Simulation summary

a fit to the RPA's screening (on r2SCAN's bands) run on AlVO4 [P2/c] finished: reciprocal screening length = 1.46 Å⁻¹
a fit to the RPA's screening (on r2SCAN's bands) run on 4H-ZnS [P63mc] finished: reciprocal screening length = 1.28 Å⁻¹